Simulation summary

## ZnBeSiO4 (space group R3, rhombohedral)
r2SCAN meta-GGA results
net moment: 0.00 μB per atom

## K2CeHgF8 (space group P4/n)
r2SCAN meta-GGA results
net moment: 0.00 μB per atom

## SrIr4Al2Si2 (space group P4/mmm)
r2SCAN meta-GGA results
net moment: 0.00 μB per atom

## Co5Zn2GaSi2 (space group P4mm, tetragonal)
r2SCAN meta-GGA results
net moment: 0.00 μB per atom

## ZrTa2C2 (space group Immm, orthorhombic)
r2SCAN meta-GGA results
net moment: 0.00 μB per atom

## Sc2Ni9Ir (space group P-6m2, hexagonal)
r2SCAN meta-GGA results
net moment: 0.35 μB per atom

## Zr3Ti3Mo4Te3Se4S13 (space group P3, trigonal)
r2SCAN meta-GGA results
net moment: 0.00 μB per atom

## GdBiV6O18 (space group P1)
r2SCAN meta-GGA results
remark: the magnetic order is undecided
net moment: 0.27 μB per atom